Simulation summary

Sn$_3$S$_5$Se in P31m, biaxially strained by -0.75% in the (0001) plane | PET-OMAD-S+D3(BJ) (machine-learned potential) | energy difference ΔE with respect to the unstrained lattice: 1.093 meV atom⁻¹ | mean in-plane stress (negative in compression): -1.095 GPa